rev-vdW-DF2//r²SCAN+rVV10 run on hydroxylated monoclinic-phase HfO₂ (1̄11), OH site density 2.3 per nm² terminal plus 2.3 per nm² bridging, reaction O-H* + O-Hf(OMe)3* → (O)2Hf(OMe)2* + MeOH (later ligand exchange; following O-H* + Hf(OMe)4 → O-Hf(OMe)3* + MeOH; the grafted Hf is bonded to two O of the surface), 1.31 nm² supercell (remark: r2SCAN+rVV10 missed its lab check on barriers; the path ends above the lowest product, and the step's own rise may be far lower) finished: overall barrier (largest rise from any state to a later one, desorption included) = 3.27 eV
r²SCAN+rVV10 on rescaled rev-vdW-DF2 geometries run on hydrogen ingress at the (101̄0) face of ruthenium, weakest-bound of 10 H adatoms per supercell (14.4 atoms/nm²), from its preferred subsurface site in the top 2.15 Å to its preferred site 2.15 to 4.3 Å below the surface, others still adsorbed (remark: not checked against measurements) finished: overall barrier (without zero-point energy) = 0.72 eV
ωB97M-V//r²SCAN+rVV10 run on (011̄2) InF₃, ligand transfer F* + Ga(CH3)3 → CH3* + GaF(CH3)2, which hands CH3 to a top In atom (originally bonded to 6 F), 1.17 nm² supercell (remark: r2SCAN+rVV10 missed its lab check on barriers; a higher saddle may lie on the way; a ligand has nearly transferred in the adsorbed state; a more strongly bound state lies off this path; the barrier may be largely the molecule's release from another site; the saddle may be that of another motion) finished: overall barrier (largest rise from any state to a later one, desorption included) = 1.56 eV
HSE06-D3(BJ)//r²SCAN+rVV10 run on (1̄11) HfF₄, ligand transfer F* + Hhfac → hfac* + HF, which hands hfac to a top Hf atom (originally bonded to 6 F), 1.78 nm² supercell (remark: r2SCAN+rVV10 missed its lab check on barriers; a more strongly bound state lies off this path) finished: overall barrier (largest rise from any state to a later one, desorption included) = 0.73 eV
RPBE on rescaled rev-vdW-DF2 geometries run on diffusion of subsurface S toward the stepped Ir(211) surface, S coverage 1.4 nm⁻², lowest-energy subsurface site (depth ≤ 2.15 Å) → lowest-energy adsorption site (remark: not checked against measurements; a host atom moved far off its site; the saddle leads to a state with a displaced host atom) finished: overall barrier (without zero-point energy) = 0.15 eV
r²SCAN+rVV10 run on amorphous SiO₂ surface with an F coverage of 4.1 nm⁻², ligand transfer F* + Ga(NMe2)3 → NMe2* + GaF(NMe2)2, which hands NMe2 to a top Si atom (originally bonded to 3 O and 1 F), 1.45 nm² supercell (remark: this method missed its lab check on barriers; a lower path may exist; one patch of a glass that a learned potential made; other bonds change too; the saddle may be that of another motion; the surface is metastable, as it has a lower form) finished: overall barrier (largest rise from any state to a later one, desorption included) = 1.25 eV